Simulation summary

With r2SCAN, we obtain for Au3 La3 Ni3 Sb1 Sn5 in No. 1 (dopants close together) a closest separation of the Sb atom pair of 4.287 Å.

With r2SCAN, we obtain for Na8 Sb1 Se7 in No. 8 (well-separated dopants) a closest separation of the Sb atom pair of 4.520 Å.

With r2SCAN, we obtain for In1 La3 Ni1 S6 Sb1 in No. 1 (dopants close together) (remark: not the ground state) a closest separation of the Sb atom pair of 2.813 Å.

Calculations on Na6P2SbSe7 in Cm (middle pair) with r2SCAN yield a closest separation of the Sb atom pair of 5.102 Å.

With r2SCAN, we obtain for Ge6 Sb1 Si9 in No. 12 (well-separated dopants) a closest separation of the Sb atom pair of 4.550 Å.